Calculated properties

Formula & Space group & Method & Magnetization M [Bohr magnetons per atom] \\
\hline
Mn7ThO12 & P1 & DFT-r2SCAN & 0.15 \\